Computed values

Rb10CdBr12F48 in P422 was studied in HSE06, where its calculated E_g^dir equals 4.73 eV.